Calculated properties

Q: What does rev-vdW-DF2 give for β-SnS [Cmcm] (+1.6% uniaxial strain along [001], other dimensions held) (remark: without LO-TO splitting)?
A: The highest zone-center phonon frequency is 235 cm⁻¹.